DFT results

Within r2SCAN molecular dynamics, the N PKA in N₄Si₃ (β-Si₃N₄, 182-atom supercell, T = 0 K, site not on a 3-fold axis, coordinated by 3 Si, initial velocity along [0.21 -0.78 0.57 1], 27° from the vector to a bonded atom, Si lying 1.5 Å along and 0.8 Å off the recoil line) is found to have a highest kinetic energy reached by any atom except the primary knock-on atom after a recoil of 11.9 eV of 3.3 eV, a highest kinetic energy reached by any atom except the primary knock-on atom after a recoil of 14.3 eV of 4.1 eV, a highest kinetic energy reached by any atom except the primary knock-on atom after a recoil of 17.2 eV of 4.9 eV, a highest kinetic energy reached by any atom except the primary knock-on atom after a recoil of 20.6 eV of 5.9 eV, a highest kinetic energy reached by any atom except the primary knock-on atom after a recoil of 22.6 eV of 6.4 eV and a highest kinetic energy reached by any atom except the primary knock-on atom after a recoil of 24.8 eV of 7.0 eV.